First-principles data

formula & space group & theory & linear dichroism of the N K edge [Mb] & depth of the N K edge's first peak under the conduction band by the Bethe-Salpeter equation [eV] \\
\hline
Ca4TiN4 & P-1 & BSE on r²SCAN & 2.04 & -0.3 \\